When a Ga atom (bonded to 5 O; 3.76 Å from the defect) at interstitial H (charge -1; as H on metal; nearest metals Ga at 1.6 Å, Ga at 2.3 Å, Ga at 3.0 Å, Ga at 3.1 Å and Ga at 3.2 Å) in Ga₂O₃ in the amorphous state is calculated with DFT-r2SCAN (remark: not checked against measurements; a learned potential made the glass; usually not the lowest form at this charge; without the cell's charged background, about 0.2 eV higher per unit of positive charge; with the core hole its sign may differ), the initial-state chemical shift of the Ga 1s binding energy from its mean in the defect-free film is -0.43 eV and the Ga 1s BE shift (initial state only, same atom, defective minus pristine) is -0.23 eV.

We ran LDA on r2SCAN+rVV10 geometries on N substituting for O at the 180° domain wall on (010) in ferroelectric orthorhombic (Pca2_1) HfO₂ (with the tetragonal pattern reversed and the polar layers in register, which is locally Pbca, at -2% biaxial strain across the polar axis, charge -1, defect at (0.25, 0.75, 0.25) of the non-polar parent's cell, 3-fold O site, one defect per 52 Å² of wall, wall moving with oxygen crossing the cation plane) (remark: not checked against measurements) and found that its barrier to domain-wall motion in the defect-free reference, same wall area is 0.775 eV.

When the substitutional Ti-Cl pair (both on Mo sites) in cubic Mo [Im3̄m] (supercell of 108 sites, pair distance 2.60 Å, ideal sites 3.15 Å apart, 4 shared host neighbours) is calculated with DFT-r2SCAN, the closest Cl-Mo contact is 2.47 angstrom and the off-centre shift of chlorine relative to its lattice site is 0.60 angstrom.

We ran DFT-HSE06 on Sc on Ga's site in CuAu-I ordered InGaAs2 [P-4m2] (an ordered alloy, in its lowest form at each charge) (remark: not checked against measurements) and found that its defect relaxation volume for q = 0 is 11.4 Å³, its slope of the defect formation energy versus biaxial strain in the (001) plane (tensile positive) for charge state 0 is -73 meV/% and its slope of the formation energy with tensile strain under uniaxial stress along [100] of the tetragonal cell, charge 0 is -36 meV/%.

We ran r2SCAN on HSE06 geometries on a nearest-neighbor C_O–Ge_Al pair in corundum (Al₂O₃) (defect charge 0, electron spin 1/2, point symmetry ~C1) and found that its total aluminum spin population is 0.07 electrons, its total carbon spin population is 0.74 electrons, its total germanium spin population is 0.01 electrons and its total oxygen spin population is 0.18 electrons.

When a vacancy of O next to a vacancy of O in cubic Y2O3 [Ia-3] (charge 0, atom: O with 4 Y at 2.27 to 2.30 Å, 2.9 Å from the defect) is calculated with DFT-r2SCAN (remark: leaves out electrons in basins with no nucleus), the ground-state Bader charge of O is -1.48 e and the change in O Bader charge relative to the perfect crystal is -0.01 e.

When the Re_Ti defect in antiferrodistortive SrTiO₃ (charge +1, spin 1, about C1 symmetry, nucleus: O with 1 Ti at 1.91 Å, 1 Re at 2.00 Å and 2 Sr at 2.75 to 2.77 Å, 2.0 Å from the atom with the most spin) is calculated with r2SCAN on HSE06 geometries (remark: some of the distortion may be the host's own), the ¹⁷O quadrupolar coupling constant C_Q is -2.78 MHz and the Voronoi spin population of the atom is 0.077 electrons.

When Co_i in amorphous Y₂Si₂O₇ (charge state q = -1, electron chemical potential at midgap, average over the cells' most stable sites) is calculated with HSE06 on r2SCAN geometries (remark: not checked against measurements; a learned potential made the glass; the glass settled further in some cells), the E_sol (ref. free Co atom) is 0.42 eV.

We ran PBEsol on HSE06 geometries on the Cr_C defect in diamond (C) (charge -1, spin 1/2, about D2d symmetry, nucleus: C with 3 C at 1.50 Å and 1 Cr at 1.78 Å, 1.78 Å from the atom with the most spin, mean of 4 alike) and found that its carbon-13 contact hyperfine coupling is -13.9 MHz, its b(¹³C) (where A∥ = a + 2b) is 0.77 MHz and its Voronoi spin population of the atom is 0.001 electrons.

We ran r2SCAN+rVV10 on Si dangling bond back-bonded to one Ge, one O and one Si near the interface of HfO₂/SiO₂ on Si₀.₅Ge₀.₅(001) pseudomorphically strained to Si (0.4 Å into the Si0.5Ge0.5 from interface 4, the lower (001) face of Si0.5Ge0.5 against SiO2, total charge 0, reaction: Si• + H2 → Si-H + H) (remark: one path at one site in one model; the same calculation in HSE06 missed its lab check) and found that its ΔE_rxn (separated reactants → separated products) is 1.00 eV.

When randomly distributed substitutional Sn on Al sites in cubic NiAl [Pm3̄m] (defect-to-lattice-site ratio 25.0:100, corresponding to 50% of the aluminum positions) is calculated with LDA on PBEsol geometries (remark: the lattice partly rebuilt itself on relaxing; a cell changed shape, which a film might not allow), the DOS at E_F is 0.35 states/(eV atom).

We ran r2SCAN on HSE06 geometries on C on O's site next to Nb on Hf's site in monoclinic HfO2 [P21/c] (charge +2, spin 1/2, on the O site with 3 Hf at a mean 2.08 Å, about C1 symmetry, nucleus: Nb with 6 O at 1.99 to 2.19 Å and 1 C at 2.02 Å, part of the defect, 2.02 Å from the atom with the most spin) and found that its Voronoi spin population of the atom is 0.078 electrons.

We ran r2SCAN+rVV10 on the band of the Si-O stretch of O bonded to Ga and Si (mixed with the Ga-O stretch of O bonded to Ga and Si; one mode per cell) at the reacting site before the step O-H* + O-SiH2(NHtBu)* → (O)2SiH2* + tBuNH2 (earlier: SiH2(NHtBu)2 binds at O-H and loses NHtBu as tBuNH2) on a-InGaZnO₄ terminated by OH at an areal density of 6.9 nm⁻² (lateral cell size 1.2 nm²) (remark: one small patch, and a learned potential made the glass) and found that its average interatomic distance in the bonds that stretch is 1.622 angstrom, its bond-projected interatomic force constant in Cartesian coordinates is 27.9 eV/Å² and its weight of the assigned motion in the band is 72 %.

When cubic CoSi [P2₁3] (B20 structure, loaded in tension along [100] under uniaxial stress) is calculated with DFT-r2SCAN, the volume change at 1% tensile strain is 0.5 %, the volume change at 2.5% tensile strain is 1.1 %, the volume change at 5% tensile strain is 2.4 %, the volume change at 7.5% tensile strain is 3.6 %, the volume change at 10% tensile strain is 4.9 % and the volume change at 12.5% tensile strain is 6.3 %.

We ran ωB97M-V/SMD//B3LYP-D4 with 12 explicit outer waters and a learned potential's vibrations on the aqueous conversion of [Cu(C10H13N2O8)]⁻ (octahedral, doublet, ligand bound by 2 amine N and 4 carboxyl O, protonated at carboxyl O) to [Cu(C10H13N2O8)(H2O)]⁻ (octahedral, doublet, ligand bound by 2 amine N and 3 carboxyl O, protonated at carboxyl O) (balanced by liquid water; ligand, in any protonation state: ethylenediaminetetraacetate) (remark: not checked against measurements; unsure by about 10 kJ/mol) and found that its change in standard Gibbs free energy at 25 °C is 13.0 kJ mol⁻¹.

When an O atom (bonded to 1 N at 1.47 Å, 1 Ga at 1.93 Å and 1 In at 2.25 Å; bonded to the added N; 1.6 Å into the amorphous InGaZnO4 from the interface) at an O vacancy with added N (charge +1; 0.3 Å into the amorphous InGaZnO4 from the interface) in a stack of amorphous SiO₂/amorphous InGaZnO₄ heterostructure is calculated with PBEsol ΔSCF on HSE06 geometries (remark: atoms' shifts narrowly missed their lab check; one small model of the interface; includes a wider rearrangement of the stack), the O 1s core-level shift (CLS) referenced to the same atom in the defect-free cell is 1.72 eV, the O 1s chemical shift due to initial-state effects, relative to the same atom in the defect-free system is 1.46 eV and the final-state (screening) contribution to the O 1s binding energy shift relative to the same atom in the defect-free structure is 0.26 eV.

When an O atom (bonded to 3 In; 4.00 Å from the defect) at an O vacancy with one H 3.4 Å away (charge -1; as H on metal; the missing O was bonded to 2 In, 1 Ga and 1 Zn; the metals nearest to the vacant site are In at 1.9 Å, In at 1.9 Å, In at 2.5 Å, Zn at 2.5 Å and Ga at 3.3 Å) in amorphous In-Ga-Zn oxide (In:Ga:Zn = 3:1:1) is calculated with DFT-r2SCAN (remark: not checked against measurements; a learned potential made the glass; metals trap two of the electrons, and in HSE06 such forms are almost never as stable as charge +1; without the cell's charged background, about 0.2 eV higher per unit of positive charge; with the core hole its sign may differ), the initial-state chemical shift of the O 1s binding energy from its mean in the defect-free film is -0.42 eV and the O 1s BE shift (initial state only, same atom, defective minus pristine) is -0.13 eV.

We ran rev-vdW-DF2 on the reaction Me-amd* → CH3NC(CH3)NCH2* + H* on Ru(10-15) precovered with 17.7 Si per nm² (1.35 nm² cell, Me-amd: N,N'-dimethylacetamidinate) (remark: this method missed its lab check on clean surfaces' barriers; an adsorbed state may be short-lived; the surface itself rearranges; the layer rearranges into a lower form than its reference; the layer is metastable; a lower path, on which other bonds change too, may exist) and found that its E_a of the reverse step, with the products adsorbed apart as the reference is 2.12 eV.

We ran DFT-r2SCAN on an In atom (bonded to 6 O; 3.59 Å from the defect) at an O vacancy with one H 3.4 Å away (charge -1; as H on metal; the missing O was bonded to 1 Ga and 2 Zn; the metals nearest to the vacant site are Zn at 1.6 Å, Zn at 1.7 Å, Zn at 2.1 Å, Zn at 2.2 Å and Zn at 3.3 Å) in a-InGaZnO (In:Ga:Zn = 1:1:4) (remark: not checked against measurements; a learned potential made the glass; it may ionize in a larger cell; metals trap two of the electrons, and in HSE06 such forms are almost never as stable as charge +1; includes a lasting rearrangement of the glass; without the cell's charged background, about 0.2 eV higher per unit of positive charge; with the core hole its sign may differ) and found that its initial-state chemical shift of the In 1s binding energy from its mean in the defect-free film is -0.51 eV and its In 1s BE shift (initial state only, same atom, defective minus pristine) is 0.08 eV.

When a regular Hf atom (as a self-trapping site) near the interface of HfO2/nitrided SiO2 on Si(001) (3.3 Å into the amorphous HfO₂ from interface 3, the second SiO₂/HfO₂ interface, bonded to 5 oxygen atoms) is calculated with DFT-r2SCAN (remark: one site in one model; shallow levels aren't counted), the most stable charge state over the full Si bandgap is 0.00 e.

We ran HSE06 on r2SCAN geometries on an O atom (bonded to 1 In and 2 Zn; to 1 In and 3 Zn without the defect; 3.01 Å from the defect) at an O vacancy holding one H (charge +1; as H on metal; the missing O was bonded to 1 In and 3 Zn; nearest metals In at 1.8 Å, Zn at 2.1 Å, Zn at 2.2 Å, Zn at 2.2 Å and In at 3.3 Å) in a-InZnO (In:Zn = 1:3) (remark: such values missed their lab check; a learned potential made the glass) and found that its ¹⁷O QCC (C_Q) is 4.55 MHz.

We ran CCSD(T) with measured sublimation enthalpies on the reaction 3 WOF4(g) + 3/2 CH3CH2I(g) → W(s) + 2 WF6(g) + 3 CO(g) + 3 H2(g) + 3/2 HI(g) and found that its ΔH_298K for the reaction is 5.53 eV.

When the gas-phase ion-pair formation e⁻ + GaMe2(OAc) → GaMe2⁺ + OAc⁻ + e⁻ is calculated with CCSD(T)//ωB97X-D3(BJ) (remark: not checked against measurements), the reaction threshold energy from thermochemistry at 0 K is 7.88 eV.

When the band of the Hf-Cl stretch of Cl bonded to Hf (the lower in wavenumber of 2 such; one mode per cell) at the reacting site after the step N-H* + HfCl4 → N-HfCl3* + HCl on β-phase Si₃N₄ (101̄0) surface with areal densities of 4.5 NH₂/nm² and 4.5 NH/nm² (lateral cell size 1.3 nm²) is calculated with r2SCAN+rVV10 (remark: not checked against measurements; the product may have lower forms; less sure, as it couples to atoms that were held), the infrared intensity I_⊥ (per cell, field perpendicular to the surface plane) is 0.3 km/mol.

We ran r2SCAN+rVV10 on a Cl atom (bonded to 3 Cu of the surface) of the adsorbed product of the step AlCl3 → AlCl2* + Cl* on pristine Cu(111) (surface coverage 1.14 nm⁻²) (remark: the product may have lower forms) and found that its d_min(Cl_ads–Cu_surf) is 2.35 angstrom, its length of the longest bond from chlorine to surface copper is 2.36 angstrom and its height h above the top non-H atom of the adsorbate-free slab is 1.9 angstrom.

When a neutral S atom on Ge's site in 2×1-reconstructed clean Ge(001) surface at −3.0% biaxial in-plane strain (1.20 nm² slab cell) is calculated with r2SCAN+rVV10 (remark: includes a rearrangement of the surface; the dopant has lost some of that site's bonds), the average S bond length to host neighbours, layer 3 (between dimer rows) is 2.41 angstrom and the average length of the S–host bonds in the fourth atomic layer, directly beneath a dimer row is 2.37 angstrom.

We ran rev-vdW-DF2//r2SCAN+rVV10 on the etch step (*O)2SiF2 + HF(g) + NH3(g) → (*O)SiF3 + *OH + NH3(g) (HF breaking the Si-O back bond, with NH3 as the proton's relay) on amorphous SiO2 with 4.1 OH per nm² (at a site where one Si atom starts bonded to F at 1.58, F at 1.58, O at 1.59, O at 1.61 Å, 1.45 nm² cell) (remark: not checked against measurements; one patch of a glass that a learned potential made; one site of one small amorphous model; the product is barely a minimum; the reference surface relaxed to a lower form; the surface is metastable, as it has a lower form) and found that its reaction energy from the separated reactants to the adsorbed products, before desorption is -1.07 eV.

We ran DFT-r2SCAN on an O atom (neighbours In at 2.05 Å (which has 4 O), In at 2.11 Å (5 O), In at 2.23 Å (5 O); 2.37 Å from the defect) at an O vacancy holding one H (charge -1; as H on metal; the missing O was bonded to 4 In; nearest metals In at 1.7 Å, In at 1.9 Å, In at 2.6 Å, In at 2.6 Å and In at 4.0 Å) in a-InGaZnO (In:Ga:Zn = 10:1:1) (remark: not checked against measurements; a learned potential made the glass; it may ionize in a larger cell; metals trap two of the electrons, and in HSE06 such forms are almost never as stable as charge +1; without the cell's charged background, about 0.2 eV higher per unit of positive charge; with the core hole its sign may differ) and found that its initial-state chemical shift of the O 1s binding energy from its mean in the defect-free film is 0.15 eV and its O 1s BE shift (initial state only, same atom, defective minus pristine) is -0.44 eV.

When an ordered monolayer of the aminosilane C14H16F17NSi (O-H* + R-SiMe2(NMe2) → O-SiMe2R* + HNMe2, R = 1H,1H,2H,2H-perfluorodecyl) on hydroxylated rutile SnO2(110), with 4.7 terminal OH and 4.7 bridging OH per nm² (molecular coverage 2.33 nm⁻², 1 per periodic cell) is calculated with optB88-vdW on rev-vdW-DF2 geometries (remark: not checked against measurements; sensitive to the slab's thickness), the ΔE_rxn per molecule (vs uncoated surface + gas, negative if favourable) is -1.82 eV.

When the reactant complex of the gas-phase reaction MoH2Cp2 + Si(OCH3)(OSiH3)3 → MoH(OSi(OSiH3)3)Cp2 + CH4 (singlet; second reactant: a molecular model of a methoxy group; surface modeled: silica) is calculated with ωB97X-D3(BJ), the entropy with respect to the infinitely separated reactants (298 K, 1 bar) is -195.3 J/(mol K) and the Hirshfeld fragment charge (first reactant) is 0.06 e.

We ran LDA + Kubo-Greenwood on PBEsol geometries on amorphous-phase Ni₃₆Al₂₄O₄₀ (melt-quenched, ferromagnetic initial moments, static lattice) (remark: the same calculation in PBEsol missed its lab check on glasses; the cells have too few levels near the Fermi level for a sure extrapolation; the true value may be far higher, owing to localization; its elements have begun to separate, so it may depend on the cell's size; one sample has a void; a learned potential made the glass) and found that its ρ_0 of the parallel-spin channel alone, relative to the starting moments is 2700 μΩ·cm and its spin-channel residual resistivity, antiparallel to the starting moments is 880 μΩ·cm.

We ran DFT-HSE06 on Cr on Zn's site in zinc-blende ZnSe [F-43m] (net spin 4 μB at charge 0 and 5 μB at charge -1) and found that its mass-weighted lattice relaxation ΔQ between the 0 and -1 charge states is 2.89 amu^½ Å and its max. atomic displacement, 0/-1 is 0.10 angstrom.